Computed values

We ran DFT-HSE06 on ZnTl₂SiTe₄ [I4̄2m] and found that its calculated least direct gap is 0.88 eV.